According to DFT-PBE, rhombohedral Al3Ba3Ge2Si (R32) (biaxial ε_∥ = +1.5%, (0001) plane) has an average DOS within approximately ±0.2 eV of the Fermi level of 0.554 states/eV per atom, an E_strained − E_unstrained of 4.471 meV per atom and an avg. in-plane stress (+ = tension) of 1.611 GPa.

At the DFT-PBE level, orthorhombic AuCe4Cu2Pd (Pmmm) (under 1 GPa) shows an average DOS within approximately ±0.2 eV of the Fermi level of 2.247 states/eV per atom.

According to DFT-PBEsol, trigonal Co2CuGe2Mn (P-3m1) (sheared by +4.5% between the [1-100] and [0001] axes) has an average DOS within approximately ±0.2 eV of the Fermi level of 0.791 states/eV per atom, a spin polarization near the Fermi level of -17.93 %, a maximum local spin moment of 2.814 μB, an E_strained − E_unstrained of 2.384 meV per atom and a τ of 1.462 GPa.

When Cu (Fm-3m) is measured, the C11 is 168 GPa (single crystal, 300 K), the C12 is 121.4 GPa (A1, single crystal, 298 K, adiabatic) and the C44 is 75.4 GPa (single crystal, 298 K, adiabatic). According to WC, fcc copper has an average DOS within approximately ±0.2 eV of the Fermi level of 0.298 states/eV per atom, an average Fermi velocity of 10.90 10⁵ m/s, an elastic stiffness c11 of 205.8 GPa, an elastic stiffness c12 of 163.1 GPa and an elastic stiffness c44 of 105.0 GPa.

According to revPBE, Na2Al2SiSn (P4mm) (remark: doubtful) has an average DOS within approximately ±0.2 eV of the Fermi level of 0.178 states/eV per atom.

At the SCAN level, hexagonal Al7Ni (P-6m2) shows an average DOS within approximately ±0.2 eV of the Fermi level of 0.380 states/eV per atom.

At the DFT-PBEsol level, tetragonal AsGaMo (I4mm) (under biaxial strain of +1.6% in the (110) plane, other dimensions fixed) shows an average DOS within approximately ±0.2 eV of the Fermi level of 0.244 states/eV per atom, an average Fermi velocity of 3.554 10⁵ m/s, an E_strained − E_unstrained of 9.394 meV per atom and an avg. in-plane stress (+ = tension) of 5.996 GPa.

According to DFT-PBE, cubic AgNb (Pm-3m) has an average DOS within approximately ±0.2 eV of the Fermi level of 0.870 states/eV per atom and an average Fermi velocity of 3.482 10⁵ m/s.

At the DFT-PBEsol level, rhombohedral GeNi4Si3 (R3) (under biaxial strain of -1.5% in the (11-20) plane, other dimensions fixed) shows an average DOS within approximately ±0.2 eV of the Fermi level of 0.323 states/eV per atom, an E_strained − E_unstrained of 6.984 meV per atom and an avg. in-plane stress (+ = tension) of -6.716 GPa.

At the DFT-PBE level, tetragonal HfO6RuSr2 (I4/m) shows an average DOS within approximately ±0.2 eV of the Fermi level of 0.263 states/eV per atom, a spin polarization near the Fermi level of -98.46 % and a maximum local spin moment of 1.451 μB.

According to DFT-PBE, TaWCo6 (P-6m2) (-1% biaxial strain in the (10-10) plane) (remark: doubtful) has an average DOS within approximately ±0.2 eV of the Fermi level of 0.886 states/eV per atom and a maximum local spin moment of 0.329 μB.

According to DFT-r2SCAN, Na4OsN2S (P4/mmm) has an average DOS within approximately ±0.2 eV of the Fermi level of 0.147 states/eV per atom.

At the SCAN level, orthorhombic NiPtSi2 (Pmc2_1) (+1.2% uniaxial strain parallel to [010]) shows an average DOS within approximately ±0.2 eV of the Fermi level of 0.254 states/eV per atom.

According to WC, westerveldite (iron monoarsenide) (biaxial ε_∥ = -1.2%, (010) plane) (remark: doubtful) has an average DOS within approximately ±0.2 eV of the Fermi level of 0.344 states/eV per atom.

At the DFT (LDA) level, rhombohedral PbSb2Si (R3m) shows an average DOS within approximately ±0.2 eV of the Fermi level of 0.418 states/eV per atom and an average Fermi velocity of 6.415 10⁵ m/s.

At the DFT-PBE level, hexagonal RuSiZr (P-62m) (biaxial ε_∥ = -1%, (0001) plane) shows an average DOS within approximately ±0.2 eV of the Fermi level of 0.451 states/eV per atom, an E_strained − E_unstrained of 3.035 meV per atom and an avg. in-plane stress (+ = tension) of -3.062 GPa.